We ran HSE on N on O's site near the interface of amorphous HfO2 on amorphous InGaZn4O7 (1.9 Å into the amorphous InGaZn4O7 from interface 2, at a site bonded to 1 Ga + 1 In + 2 Zn) (remark: one site in one model; the glass itself may hold the carrier; a nearby site is lower; a lower state of another sort isn't counted; includes a wider rearrangement of the stack; not converged with the cell's size; this method missed its lab check; includes rebonding) and found that its 1D configuration coordinate offset ΔQ, charge states +5/-1 is 47.3 amu^½ Å.

We ran r²SCAN on interstitial N in monoclinic ZrO2 in P21/c (net spin 1 μB at charge +4 and 0 μB at charge +3, in a metastable form at charge +3) (remark: one charge is never the lowest (negative U)) and found that its mass-weighted lattice relaxation ΔQ between the +4 and +3 charge states is 2.13 amu^½ Å and its largest single-atom relaxation between charge states +4 and +3 is 0.25 Å.

We ran r²SCAN on a nearest-neighbor V$_\text{O}$–Si$_\text{Hf}$ pair in monoclinic HfO$_2$ (on the O site with 3 Hf neighbours at a mean 2.08 Å, net spin 0 μB at charge 0 and 1 μB at charge -1) and found that its mass-weighted lattice relaxation ΔQ between the 0 and -1 charge states is 5.36 amu^½ Å and its largest single-atom relaxation between charge states 0 and -1 is 0.62 Å.

When interstitial H near the interface of orthorhombic Hf0.5Zr0.5O2(100) on amorphous Al2O3 (1.4 Å into the orthorhombic Hf0.5Zr0.5O2 from interface 1, bonded to 1 O + 1 Zr at charge +1, bonded to 2 Hf + 1 Zr at charge -2) is calculated with HSE (remark: one site in one model; this method missed its lab check; includes rebonding), the 1D configuration coordinate offset ΔQ, charge states +1/-1 is 9.8 amu^½ Å.

When a nearest-neighbor F$_\text{i}$–Al$_\text{Ga}$ pair in InGaZnO$_4$ (indium gallium zinc oxide) in P2/m, monoclinic (with its cations ordered, net spin 3 μB at charge +2 and 2 μB at charge +1) is calculated with HSE (remark: the same atoms are lower as another defect), the mass-weighted lattice relaxation ΔQ between the +2 and +1 charge states is 3.59 amu^½ Å and the largest single-atom relaxation between charge states +2 and +1 is 0.30 Å.

We ran HSE on oxygen interstitial close to the amorphous ZrO$_2$/amorphous Al$_2$O$_3$ interface (4.3 Å into the amorphous ZrO2 from interface 1, bonded to 1 O + 2 Zr at charge +2, bonded to 3 Zr at charge -2) (remark: one site in one model; a metastable level; includes a wider rearrangement of the stack; the defect moves or rebonds away from this site; its depth differs with its charge; this method missed its lab check; includes rebonding) and found that its 1D configuration coordinate offset ΔQ, charge states +2/+1 is 14.6 amu^½ Å.

We ran HISS on a nearest-neighbor V$_\text{Ge}$–V$_\text{Ge}$ pair in diamond-cubic Ge (net spin 2 μB at charge -2 and 1 μB at charge -3) (remark: the spin is unsure) and found that its mass-weighted lattice relaxation ΔQ between the -2 and -3 charge states is 4.69 amu^½ Å and its largest single-atom relaxation between charge states -2 and -3 is 0.22 Å.

We ran HISS on a nearest-neighbor Sn$_\text{Si}$–Al$_\text{Si}$ pair in diamond cubic Si (net spin 1 μB at charge 0 and 0 μB at charge -1) (remark: the pair isn't bound at some charges) and found that its mass-weighted lattice relaxation ΔQ between the 0 and -1 charge states is 1.47 amu^½ Å and its largest single-atom relaxation between charge states 0 and -1 is 0.09 Å.

We ran HSE on substitutional nitrogen (N_O) near the interface in an amorphous Al$_2$O$_3$-on-InGa$_3$Zn$_2$O$_8$ stack, both layers amorphous (0.7 Å into the amorphous Al2O3 from interface 1, at a site bonded to 3 Al) (remark: one site in one model; a metastable level; a lower electronic state wasn't relaxed; includes a wider rearrangement of the stack; not converged with the cell's size; an unsure charge correction; its depth differs with its charge; this method missed its lab check; includes rebonding) and found that its 1D configuration coordinate offset ΔQ, charge states +4/+3 is 25.1 amu^½ Å.

When an Au$_\text{Si}$ center in 3C-SiC (net spin 2 μB at charge +1 and 3 μB at charge 0) is calculated with HISS, the mass-weighted lattice relaxation ΔQ between the +1 and 0 charge states is 0.63 amu^½ Å and the largest single-atom relaxation between charge states +1 and 0 is 0.06 Å.

We ran HISS on a V$_\text{As}$ center in zinc-blende BAs (net spin 1 μB at charge 0 and 0 μB at charge -1) (remark: the same atoms are lower as another defect; the spin is unsure; may be a broken-symmetry spin state) and found that its mass-weighted lattice relaxation ΔQ between the 0 and -1 charge states is 0.83 amu^½ Å and its largest single-atom relaxation between charge states 0 and -1 is 0.08 Å.

We ran DD-r2SCAN on a C$_\text{La}$ center in hexagonal La$_2$O$_3$ (net spin 2 μB at charge +3 and 1 μB at charge +2) (remark: the same atoms are lower as another defect) and found that its mass-weighted lattice relaxation ΔQ between the +3 and +2 charge states is 3.67 amu^½ Å and its largest single-atom relaxation between charge states +3 and +2 is 0.26 Å.

When Mg on Al's site next to a vacancy of Al in wurtzite AlN in P63mc (net spin 2 μB at charge 0 and 3 μB at charge -1) is calculated with HSE (remark: the spin is unsure; may be a broken-symmetry spin state), the mass-weighted lattice relaxation ΔQ between the 0 and -1 charge states is 0.93 amu^½ Å and the largest single-atom relaxation between charge states 0 and -1 is 0.09 Å.

We ran HISS on a Ge$_\text{Hf}$ center in ordered Hf$_{0.5}$Zr$_{0.5}$O$_2$ in Pc, monoclinic (net spin 1 μB at charge +1 and 0 μB at charge 0) and found that its mass-weighted lattice relaxation ΔQ between the +1 and 0 charge states is 3.82 amu^½ Å and its largest single-atom relaxation between charge states +1 and 0 is 0.29 Å.

We ran HSE on a Rh$_\text{i}$ center in ZB GaAs (net spin 1 μB at charge 0 and 0 μB at charge -1) and found that its mass-weighted lattice relaxation ΔQ between the 0 and -1 charge states is 8.24 amu^½ Å and its largest single-atom relaxation between charge states 0 and -1 is 0.73 Å.

When an O-vacancy defect near the HfO$_2$(100) (orthorhombic)/SiO$_2$ (amorphous) interface (3.0 Å into the orthorhombic HfO2 from interface 1, at a site bonded to 4 Hf) is calculated with HSE (remark: one site in one model; this method missed its lab check; includes rebonding), the 1D configuration coordinate offset ΔQ, charge states 0/-2 is 9.9 amu^½ Å.

We ran HSE on Mg on Cu's site in Cu2O in Pn-3m (net spin 1 μB at charge 0 and 0 μB at charge -1, in a metastable form at charge -1) (remark: it has rearranged away from the named sites; one charge would lose its carrier to a band) and found that its mass-weighted lattice relaxation ΔQ between the 0 and -1 charge states is 2.00 amu^½ Å and its largest single-atom relaxation between charge states 0 and -1 is 0.10 Å.

When a Hg$_\text{Ti}$ center in rutile TiO$_2$ (net spin 0 μB at charge +2 and 1 μB at charge +1) is calculated with HSE (remark: one charge is never the lowest (negative U); depends on the cell's size), the mass-weighted lattice relaxation ΔQ between the +2 and +1 charge states is 2.02 amu^½ Å and the largest single-atom relaxation between charge states +2 and +1 is 0.13 Å.

When a nearest-neighbor V$_\text{N}$–C$_\text{Si}$ pair in β-Si$_3$N$_4$ (on the N site with 3 Si neighbours at a mean 1.73 Å, net spin 1 μB at charge 0 and 0 μB at charge -1, in a metastable form at charge -1) is calculated with HSE, the mass-weighted lattice relaxation ΔQ between the 0 and -1 charge states is 2.74 amu^½ Å and the largest single-atom relaxation between charge states 0 and -1 is 0.35 Å.

We ran HSE on a Ru$_\text{Cd}$ center in zinc-blende CdTe in F$\bar{4}$3m, cubic (net spin 4 μB at charge 0 and 3 μB at charge -1) and found that its mass-weighted lattice relaxation ΔQ between the 0 and -1 charge states is 2.25 amu^½ Å and its largest single-atom relaxation between charge states 0 and -1 is 0.05 Å.

We ran HSE on Zr on Y's site in cubic Y2O3 in Ia-3 (on the Y site with 6 O neighbours at a mean 2.28 Å, net spin 0 μB at charge +1 and 1 μB at charge 0, in a metastable form at charge +1) and found that its mass-weighted lattice relaxation ΔQ between the +1 and 0 charge states is 2.41 amu^½ Å and its largest single-atom relaxation between charge states +1 and 0 is 0.16 Å.

When O at an interstitial site near the interface between (001)-oriented silicon and its SiO$_2$ overlayer in model 2 (5.7 Å into the amorphous SiO2 from interface 2, bonded to 1 O + 1 Si at charge 0, bonded to 2 Si at charge -2) is calculated with HSE (remark: one site in one model; this method missed its lab check; includes rebonding), the 1D configuration coordinate offset ΔQ, charge states 0/-2 is 15.0 amu^½ Å.

We ran HSE on a Ge vacancy near the interface of HfO2/SiO2 on Si0.75Ge0.25(001) strained to Si (1.7 Å into the Si0.75Ge0.25 from interface 4, the lower (001) face of Si0.75Ge0.25 against SiO2, at a site bonded to 4 Si) (remark: one site in one model; one charge is only metastable; the defect moves or rebonds away from this site; includes a wider rearrangement of the stack; this method missed its lab check; includes rebonding) and found that its 1D configuration coordinate offset ΔQ, charge states 0/-2 is 10.9 amu^½ Å.

When N on O's site in rutile GeO2 in P42/mnm (net spin 0 μB at charge +5 and 1 μB at charge +4, in a metastable form at charge +5) is calculated with DD-r2SCAN (remark: it has rearranged away from the named sites; the same atoms are lower as another defect; an unsure charge correction), the mass-weighted lattice relaxation ΔQ between the +5 and +4 charge states is 2.63 amu^½ Å and the largest single-atom relaxation between charge states +5 and +4 is 0.27 Å.

When a P$_\text{O}$ center in wurtzite ZnO in P6$_3$mc, hexagonal (net spin 1 μB at charge +2 and 0 μB at charge +1) is calculated with r²SCAN (remark: one charge is never the lowest (negative U); the spin is unsure), the mass-weighted lattice relaxation ΔQ between the +2 and +1 charge states is 5.88 amu^½ Å and the largest single-atom relaxation between charge states +2 and +1 is 0.38 Å.

We ran HSE on N substituting for O near the interface of Al$_2$O$_3$ on GaN(0001) (0.8 Å into the amorphous Al2O3 from interface 1, the Ga face, (0001), of GaN against Al2O3, at a site bonded to 2 Al + 1 Ga) (remark: one site in one model; this method missed its lab check; includes rebonding) and found that its 1D configuration coordinate offset ΔQ, charge states +1/0 is 13.4 amu^½ Å.

We ran r²SCAN on an Al$_\text{As}$ center in zinc-blende AlAs in F$\bar{4}$3m, cubic (net spin 3 μB at charge +1 and 2 μB at charge 0) and found that its mass-weighted lattice relaxation ΔQ between the +1 and 0 charge states is 2.63 amu^½ Å and its largest single-atom relaxation between charge states +1 and 0 is 0.15 Å.

When a nearest-neighbor Li$_\text{i}$–Mg$_\text{Si}$ pair in low quartz (SiO$_2$) (net spin 1 μB at charge 0 and 0 μB at charge -1) is calculated with r²SCAN, the mass-weighted lattice relaxation ΔQ between the 0 and -1 charge states is 1.75 amu^½ Å and the largest single-atom relaxation between charge states 0 and -1 is 0.18 Å.

When vacant O site near the boundary between non-crystalline La$_2$O$_3$ and non-crystalline SiO$_2$ (3.3 Å into the amorphous SiO2 from interface 1, at a site bonded to 2 Si) is calculated with HSE (remark: one site in one model; this method missed its lab check; includes rebonding), the 1D configuration coordinate offset ΔQ, charge states +2/0 is 13.1 amu^½ Å.

We ran HSE on O interstitial (O_i) near the interface, o-Hf$_{0.5}$Zr$_{0.5}$O$_2$(100) on a-SiO$_2$ (0.4 Å into the orthorhombic Hf0.5Zr0.5O2 from interface 2, bonded to 1 Hf + 1 Si + 1 Zr at charge +2, bonded to 1 Hf + 1 Si + 1 Zr at charge -2) (remark: one site in one model; its rebonding leaves an atom further out short of a bond; the defect moves or rebonds away from this site; its depth differs with its charge; this method missed its lab check; includes rebonding) and found that its 1D configuration coordinate offset ΔQ, charge states +2/+1 is 8.8 amu^½ Å.

When oxygen interstitial close to the amorphous Al$_2$O$_3$/amorphous In$_3$GaZn$_2$O$_8$ interface (2.9 Å into the amorphous Al2O3 from interface 2, bonded to 2 Al + 1 In at charge +2, bonded to 2 Al + 1 Zn at charge -2) is calculated with HSE (remark: one site in one model; a metastable level; the defect moves or rebonds away from this site; its depth differs with its charge; this method missed its lab check; includes rebonding), the 1D configuration coordinate offset ΔQ, charge states 0/-1 is 12.8 amu^½ Å.

We ran HSE on interstitial H near the interface of amorphous Y2O3 on amorphous SiO2 (5.6 Å into the amorphous Y2O3 from interface 2, bonded to 1 O + 1 Y at charge +1, bonded to 4 Y at charge -2) (remark: one site in one model; its depth differs with its charge; this method missed its lab check; includes rebonding) and found that its 1D configuration coordinate offset ΔQ, charge states +1/-1 is 9.3 amu^½ Å.